Calculated properties

According to ωB97M-V//r2SCAN+rVV10, InMe2Cl adsorbed on α-cristobalite SiO2(101) with 4.9 single silanols per nm² (coverage 0.61 per nm², intact) (remark: the same calculation in r2SCAN+rVV10 missed its lab check; counts from the monomer, though the vapour can be largely dimers) has an adsorption energy (negative if bound) of -1.21 eV. According to ωB97M-V//ωB97X-D3(BJ), gaseous Co(CO)2(NO)(CNMe) (name: dicarbonyl(methyl isocyanide)(nitrosyl)cobalt) (remark: spin-contaminated) has a vertical ionization energy of 7.29 eV. According to HSE06 on r2SCAN geometries, an O atom (bonded to 1 In and 2 Zn; 3.81 Å from the defect) at an O vacancy holding one H (charge -1; as H on metal; the missing O was bonded to 2 Ga and 1 Zn; nearest metals Zn at 1.6 Å, Ga at 1.8 Å, Ga at 1.9 Å, Zn at 3.2 Å and In at 3.3 Å) in non-crystalline InGaZnO4 (remark: such values missed their lab check; a learned potential made the glass; it may ionize in a larger cell; metals trap two of the electrons, and in HSE06 such forms are almost never as stable as charge +1) has a quadrupole coupling C_Q of ¹⁷O of 2.74 MHz. According to PBE0-D3(BJ)//ωB97X-D3(BJ), dissociative electron attachment to gas-phase ScCl3(CO) yielding Cl⁻ and ScCl2(CO) (remark: not checked against measurements) has a thermochemical threshold energy at 0 K of 1.09 eV. At the rev-vdW-DF2 level, an ordered monolayer of the thiol C11H24S (R-SH → RS* + ½ H2, R = undecyl) on pristine Pt(111) (2-molecule cell, 4.28 molecules/nm²) (remark: not checked against measurements) shows a reaction energy per molecule (from the uncoated surface and the gas, negative if favourable) of -2.41 eV, a reaction energy per area (from the uncoated surface and the gas, negative if favourable) of -10.3 eV/nm² and a work function of the uncoated surface of 5.99 eV. According to r2SCAN, V_O with added H near the a-HfO2/a-In3GaZn2O8 interface (6.4 Å into the a-In3GaZn2O8 from interface 1) (remark: one site in one model; one charge is only metastable; the glass itself may hold the carrier; the passivant doesn't stay bonded at the defect; a nearby site is lower; a lower state of another sort isn't counted; the same calculation in HSE06 missed its lab check) has a transition level above valence band of amorphous In3GaZn2O8 (+3/+1) of 1.63 eV. According to HSE06, a Ga atom (bonded to 6 O at 1.89 to 2.12 Å; 1.9 Å into the β-Ga2O3 from the interface) in a stack of amorphous SiO2 film on a β-Ga2O3(001) substrate (remark: one small model of the interface) has an intrinsic-atomic-orbital (IAO) charge of Ga (ground state) of 1.13 e. At the PBEsol level, 6-atom W nucleus on a Cu(111) substrate (lowest total energy among the structures sampled, no cluster-surface reaction) (remark: the same calculation in r2SCAN+rVV10 missed its lab check; a larger cell may hold a lower, longer shape; rests on an intact structure that is metastable against reacting with the surface) shows a binding energy per atom against isolated adatoms (positive if bound) of 3.20 eV, an energy to detach one atom as an isolated adatom of 4.23 eV, an energy per atom relative to the bulk metal of 2.37 eV, a binding energy per atom against free atoms (positive if bound) of 6.77 eV, an energy to split into adsorbed clusters of 4 and 2 atoms of 3.77 eV and an energy to split into adsorbed clusters of 3 and 3 atoms of 3.13 eV.